Computed values

Na3LiMn2O6 (C2/m) was studied in r2SCAN+U, where its nearest neighbours (Mn–O) equals 1.92 Å, its nearest neighbours (Li–O) equals 1.98 Å and its nearest neighbours (Na–O) equals 2.20 Å.

C12H12Cu2N8 (P21/c) was studied in r2SCAN+rVV10, where its nearest neighbours (C–H) equals 1.09 Å, its nearest neighbours (C–N) equals 1.17 Å and its nearest neighbours (Cu–N) equals 1.87 Å.

Within r2SCAN+U, monoclinic F7TiU (P2_1, #4) is found to have a nearest neighbours (Ti–F) of 1.91 Å and a nearest neighbours (U–F) of 2.21 Å.

Within r2SCAN+rVV10, monoclinic La2MnScSe6 (P2_1/c, #14) is found to have a nearest neighbours (Mn–Se) of 2.49 Å, a nearest neighbours (Sc–Se) of 2.63 Å and a nearest neighbours (La–Se) of 3.00 Å.

Within r2SCAN+rVV10, BaCdGeS4 (Fdd2) is found to have a nearest neighbours (Ge–S) of 2.20 Å, a nearest neighbours (Cd–S) of 2.46 Å and a nearest neighbours (Ba–S) of 3.18 Å.

monoclinic AgCu3 (C2/m, #12) was studied in DFT (r2SCAN), where its nearest neighbours (Cu–Cu) equals 2.51 Å and its nearest neighbours (Cu–Ag) equals 2.62 Å.

Within DFT (r2SCAN), RhIrGe4 (C2/c) is found to have a nearest neighbours (Rh–Ge) of 2.55 Å and a nearest neighbours (Ir–Ge) of 2.56 Å.

Within DFT (r2SCAN), Ba2MgAu3Sn4 (P-4m2) is found to have a nearest neighbours (Au–Sn) of 2.75 Å, a nearest neighbours (Mg–Sn) of 2.87 Å and a nearest neighbours (Ba–Sn) of 3.63 Å.

Within DFT (r2SCAN), Y3Mg3Pt2Al (P-62m) is found to have a nearest neighbours (Mg–Al) of 2.78 Å, a nearest neighbours (Mg–Pt) of 2.84 Å and a nearest neighbours (Y–Pt) of 3.03 Å.

Within DFT (r2SCAN), Y2Ga3 (Cmcm) is found to have a nearest neighbours (Ga–Ga) of 2.40 Å and a nearest neighbours (Y–Ga) of 3.01 Å.

Within DFT (r2SCAN), triclinic CoLaN3 (P-1, #2) is found to have a nearest neighbours (N–N) of 1.19 Å, a nearest neighbours (Co–N) of 1.67 Å and a nearest neighbours (La–N) of 2.47 Å.

Within DFT (r2SCAN), Ti2TaSi6 (C222) is found to have a nearest neighbours (Si–Si) of 2.53 Å, a nearest neighbours (Ti–Si) of 2.58 Å and a nearest neighbours (Ta–Si) of 2.62 Å.

monoclinic CdF6LiNa2 (P2_1/c, #14) was studied in DFT (r2SCAN), where its nearest neighbours (Li–F) equals 1.91 Å, its nearest neighbours (Cd–F) equals 2.09 Å and its nearest neighbours (Na–F) equals 2.28 Å.

Within DFT (r2SCAN), cubic BaPdSi (P2_13, #198) is found to have a nearest neighbours (Pd–Si) of 2.40 Å and a nearest neighbours (Ba–Pd) of 3.11 Å.

Within DFT (r2SCAN), tetragonal F6LiPdTl2 (I4/mmm, #139) is found to have a nearest neighbours (Pd–F) of 1.97 Å, a nearest neighbours (Li–F) of 2.00 Å and a nearest neighbours (Tl–F) of 2.93 Å.

Within r2SCAN+rVV10, rhombohedral CaCl6KRb3 (R-3c, #167) is found to have a nearest neighbours (Ca–Cl) of 2.72 Å, a nearest neighbours (K–Cl) of 3.10 Å and a nearest neighbours (Rb–Cl) of 3.33 Å.